| Compound | Theory | Result |
|---|---|---|
| O₂ on Ir(111) precovered with 1/4 ML O | r2SCAN (VASP) | dissociation barrier of O₂ 0.00 eV; E_ads(O₂, dissociative) -2.70 eV; work function before O₂ adsorption 5.87 eV |
| Mo Σ13(510) GB with co-segregated interstitial O (site 1) and interstitial C (site 3) | r2SCAN | grain boundary segregation energy per defect -1.59 eV; grain-boundary energy γ_GB -0.0621 J/m²; grain boundary excess volume 0.719 Å; specific resistance 1.111 fΩ m² |
| sample 1 of the contact of amorphous Ti₀.₅₀(Si,Ge)0.50 on Si₀.₅Ge₀.₅ with Ge replaced by B at plane 3, site 3 (2 Ge and 2 Si neighbours) | r2SCAN | extra volume due to the impurity atom -11.8 Å^3; energy change remaining after removal of the dopant 0.00080 eV; magnitude of the residual volume change ΔV_res after dopant removal 0.088 Å^3 |
| a Σ27(115) grain boundary in Ir with P in hole 1 and Si in hole 2 | PET-MAD (a learned potential) | grain boundary segregation energy per defect -1.40 eV; grain-boundary energy γ_GB 0.318 J/m²; grain boundary excess volume 0.823 Å |
| O adsorbed on a Pt/Ag/Pt(111) sandwich structure strained by +3% | PET-MAD (a learned potential) | adsorption energy E_ads of O at 1/4 monolayer -2.49 eV; differential O adsorption energy from 1/4 to 1/2 ML -1.54 eV; O adsorption energy (θ = 1/2 → 1 ML) -0.164 eV; wavenumber of the perpendicular mode of adsorbed O at 1/4 ML 392 cm-1 |
| a Σ11(113) grain boundary in Ir with Si for its tight atom | r2SCAN | grain boundary segregation energy per defect -0.331 eV; grain-boundary energy γ_GB 0.165 J/m²; grain boundary excess volume 1.20 Å; specific resistance 1.049 fΩ m² |
| loss of CF₂ from F₂(H₃SiO)Si–CF₃ | CCSD(T) at the basis limit | barrier 1.298 eV; reaction energy 0.442 eV |
| Σ = 3 (112) boundary in elemental cobalt | PET-MAD (a learned potential) | grain-boundary energy γ_GB 1.03 J/m²; grain boundary excess volume 0.0410 Å |
| carbon jump from O-site NH via Si⁴⁺ to O, around site 4 (Si-O-Si bond angles 126° and 162°) in model A of the Si(001)/SiO₂ interface strained by -3.0% | PET-MAD (a learned potential) | E_final − E_initial for the jump 0.995 eV; migration barrier E_m 3.50 eV |
| Σ5(310) Mo grain boundary with S at interstitial sites 1 and 2 | r2SCAN (our DFT code, relaxing) | grain boundary segregation energy per defect -2.47 eV; grain boundary excess volume 1.87 Å; specific resistance 2.427 fΩ m² |
| a (10-12) grain boundary in Ru with C in hole 2 and C for its tight atom | r2SCAN (our DFT code, on a learned potential's structure) | specific resistance 0.8604 fΩ m² |
| As for Ge in plane 1 (site 2, with 2 Ge and 2 Si as neighbours) at a contact of amorphous Ti0.50(Si,Ge)0.50 on Si0.5Ge0.5, sample 7 | r2SCAN | extra volume due to the impurity atom 0.715 Å^3; energy change remaining after removal of the dopant 5e-05 eV; magnitude of the residual volume change ΔV_res after dopant removal 0.14 Å^3 |
| a (11-22) grain boundary in Ru with O in hole 1 | r2SCAN (CP2K, on a learned potential's structure) | specific resistance 0.5139 fΩ m² |
| oxygen on a monolayer of Pt on Os on Ru(0001) at +5.5% strain | the mean of r2SCAN and BEEF-vdW | adsorption energy E_ads of O at 1/4 monolayer -0.848 eV; differential O adsorption energy from 1/4 to 1/2 ML -0.513 eV; O adsorption energy (θ = 1/2 → 1 ML) 0.505 eV; wavenumber of the perpendicular mode of adsorbed O at 1/4 ML 412 cm-1; energy to exchange the top two layers with adsorbed oxygen 0.010 eV per atom |
| sample 14 of the contact of amorphous Ti₀.₅₀Si₀.₅₀ on silicon with Si replaced by Sb at plane 3, site 4 (4 Si neighbours) | a tunnelling model on r2SCAN (VASP, relaxed, spin orbit: False) | log10 of the specific contact resistance in Ω cm² -9.33 |
| a Σ13(320) grain boundary in Mo with S in hole 1 and C in hole 2 | r2SCAN | grain boundary segregation energy per defect -2.43 eV; grain-boundary energy γ_GB -0.21 J/m²; grain boundary excess volume 0.578 Å; specific resistance 1.071 fΩ m² |
| Mo Σ5(310) GB + P_i (site 1) + O_Mo (loose site) | PET-MAD (a learned potential) | grain boundary segregation energy per defect -1.75 eV; grain-boundary energy γ_GB -1.93 J/m²; grain boundary excess volume 1.23 Å |
| oxygen on Sc(0001) at +2.2% strain | r2SCAN (our DFT code, free layers: 2, k points: 12, layers: 6) | adsorption energy E_ads of O at 1/4 monolayer -6.90 eV; change in work function at a coverage of 1/4 monolayer -0.05 eV |
| O* on strained Ag(111) (ε = -1%) | the mean of r2SCAN and BEEF-vdW | adsorption energy E_ads of O at 1/4 monolayer -0.293 eV; change in work function at a coverage of 1/4 monolayer 1.25 eV; energy to exchange the top two layers with adsorbed oxygen 0.00 eV per atom |
| HF reaction at F₂Si in the hydrogen-capped cyclic Si₂O₂ cluster | OrbMol (a learned potential, on PBE0 structures) | barrier 0.511 eV; reaction energy -1.677 eV |
| C hop via O-Si⁴⁺-O (Si(110)/SiO₂ interface, model A, around site 8, ∠Si-O-Si 129°/153°, strain +6.5%) | PET-MAD (a learned potential) | E_final − E_initial for the jump -0.891 eV; migration barrier E_m 1.69 eV |
| a Σ13(320) grain boundary in W with O in hole 1 | PET-MAD (a learned potential) | grain boundary segregation energy per defect -2.74 eV; grain boundary excess volume 0.358 Å |
| O–Si⁴⁺–Se migration path for germanium at the Si(110)–SiO₂ boundary (Se in place of O, model D, site 12, θ(Si–O–Si) = 128° and 127°) | r2SCAN (CP2K, relaxed) | formation energy (reference: atom in c-Si) 3.54 eV; E_final − E_initial for the jump -0.592 eV |
| a Σ27(115) grain boundary in Rh with P in hole 1 and F in hole 2 and F for its roomy atom | PET-MAD (a learned potential) | grain boundary segregation energy per defect -1.90 eV; grain-boundary energy γ_GB -3.61 J/m²; grain boundary excess volume 2.10 Å |